NbSi2 (P6422), (11-21) surface, outer planes as cut: NbSi2/Si/NbSi/Si at depths of 0.0/0.3/0.4/1.8 Å by RPBE//rev-vdW-DF2 (remark: not checked against measurements) -> E_vac − EF 4.1 eV; vs experimental value: NbSi2 (P6222): work function 4.19 eV (298 K)
aqueous-phase scission of the Si-C linkage by HF in the Si(OH)F2-CH3 cluster representing a low-κ SiCOH dielectric, microsolvated by 3 extra waters, 1 mol/L etchant, associative route by PBE0-D3(BJ)/SMD//B3LYP-D4 (remark: this method missed its lab check) -> ΔG(separated reactants → reactant complex) at 25 °C 20.0 kJ mol⁻¹, ΔG‡(TS1) relative to separated reactants (Si–F formation + 2 H transfers, 25 °C) 59.7 kJ mol⁻¹, ΔG(INT) vs. separated reactants (adduct, 25 °C) 30.9 kJ mol⁻¹, Gibbs free energy of TS2 (Si–C bond cleavage with 2 H transfers) relative to the separated reactants at 25 °C 145.3 kJ mol⁻¹, relative free energy of the product complex (PC) at 25 °C, with the sum of the isolated reactants set to zero -51.4 kJ mol⁻¹
splitting of surface-bound MoO2Cl2 into adsorbed MoOCl2 and one oxygen adatom on the silicon-terminated (112) face of tetragonal MoSi2 precovered with 4.8 chlorine atoms per square nanometer, in-plane cell area 1.24 nm² by RPBE//rev-vdW-DF2 (remark: the saddle has no imaginary mode on a rigid slab; the surface itself rearranges; the layer rearranges into a higher form than its reference, and a lower one may exist) -> transition-state energy relative to the gas-phase reactant 0.62 eV, ETS(covered) − ETS(clean), both relative to the gas phase 1.50 eV
trimethyl(pyrrolidino)silane adsorbed on bare Ru(0001), coverage 0.99 × 10¹⁴ cm⁻², molecular state by rev-vdW-DF2 -> shortest bond from adsorbate N to surface Ru 2.46 Å
amorphous HfO2 with 6.7 OH/nm², reaction [C2H3O2]* + HfCp2Cl2 → Cl* + [C2H3O2]Hf(C5H5)2Cl* (HfCp2Cl2 = dichlorobis(cyclopentadienyl)hafnium) at a full inhibitor layer of acetic acid (bound by AcOH + OH* → C2H3O2* + H2O; 6.7 per nm²), cell footprint 1.19 nm², gas pressure set to 10 Pa by transition-state theory on HSE06-D3(BJ)//r2SCAN+rVV10 (remark: not checked against measurements; a higher saddle may lie on the way; an unconfirmed saddle; one patch of a glass that a learned potential made; with estimated vibrations) -> Arrhenius activation energy referenced to the adsorbed state at 250 °C 1.34 eV, lg(k/s⁻¹) for the reaction starting from the adsorbed state, 250 °C -1.2, log10(forward TOF / s⁻¹) at 250 °C, without the back reaction -6.4
CCHCHCCHC adsorbed on Si-terminated C54-TiSi2(111) by r2SCAN+rVV10//rev-vdW-DF2 (remark: the same calculation in rev-vdW-DF2 missed its lab check; the surface itself rearranges) -> energy of formation from CH4(g) and H2(g) 8.40 eV
the reaction Ti(NH3)Br4* → Ti(HBr)(NH2)Br3* on N/Ti-terminated TiN(100) by harmonic transition-state theory on optB88-vdW//rev-vdW-DF2 (remark: the same calculation in rev-vdW-DF2 missed its lab check on barriers; a bond is so stretched that an adsorbate may be little more than its pieces; further bonds break past the saddle) -> base-10 logarithm of the reverse reaction rate constant in s⁻¹ at 300 °C 10.3
F_O defect in amorphous InGaZnO4, O site, originally CN = 3 with r(O–In) = 2.05, 2.06, 2.12 Å, EC − EF = 0, w.r.t. ½F2 and ½O2 by HSE06 (relaxed in HSE06) (remark: a learned potential made the glass; not checked against measurements; one site in one model) -> formation energy in charge state +1 -0.71 eV
Si-terminated HfSi(210) (lattice constants b < c < a) with adsorbed CH3 by r2SCAN+rVV10//rev-vdW-DF2 (remark: the same calculation in rev-vdW-DF2 missed its lab check) -> adsorption energy E_ads (negative = bound) -1.85 eV, energy of formation from CH4(g) and H2(g) 0.50 eV
gas-phase ion-pair formation e⁻ + TaO(OMe)2 → TaO(OMe)⁺ + OCH3⁻ + e⁻ by B2GP-PLYP-D3(BJ)//ωB97X-D3(BJ) (remark: not checked against measurements) -> minimum energy thermochemically required for the reaction at 0 K 10.73 eV
body-centered cubic Mg by GGA-PBEsol (remark: not checked against measurements; the phonons aren't converged; the lattice has imaginary phonons at 295 K in one or more functionals) -> ρ₀λ product (constant mean free path approximation) 8.39 ×10⁻¹⁶ Ω m²
diamond cubic Si (Fd-3m), Tl on Si's site, charge -1 by r²SCAN -> Tl off-site displacement Δr 0.00 Å